When GeSi₉ (No. 82) ((001) biaxial strain, ε = -1.6%) is calculated with Tersoff (force field), the energy relative to the unstrained structure is 4.662 meV/atom and the average in-plane normal stress (+ tensile, − compressive) is -2.311 GPa.
We ran PBEsol on Ag2NiSn (Pm) (+2.25% biaxial strain in the (001) plane) and found that its DOS within ~0.2 eV of EF is 0.418 states/eV per atom, its energy relative to the unstrained structure is 6.826 meV/atom and its average in-plane normal stress (+ tensile, − compressive) is 2.890 GPa.
When Zr₃Te₂S (No. 155) is calculated with PBE (remark: without LO-TO splitting), the highest-frequency Γ mode without LO–TO splitting is 249 cm-1.
We ran LAK on Mg₄ZrSnO₈ (No. 10) ((001) biaxial strain, ε = +3%) (remark: doubtful) and found that its hole effective mass (harmonic mean over directions) is 1.575 mₑ.
When TiGeSi (No. 22) is calculated with revPBE, the mean atomic volume is 16 Å³/atom.
When BaSrTi₂O₆ (No. 8) ((010) biaxial strain, ε = +0.8%) is calculated with PBEsol (remark: doubtful), the hole effective mass (harmonic mean over directions) is 1.270 mₑ.
When SiGe₇ (No. 156) is calculated with LDA, the mean atomic volume is 22 Å³/atom.
We ran PBE on Y₂Rh₂CoSn₅ (No. 36) and found that its formation energy per atom is -0.6 eV/atom.